[Vashishta (force field)] high quartz (SiO2), biaxially strained by +2% in the (11-20) plane, cell otherwise fixed: energy relative to the unstrained structure = 3.714 meV per atom, direction-averaged in-plane stress σip (positive for tension) = 2.082 GPa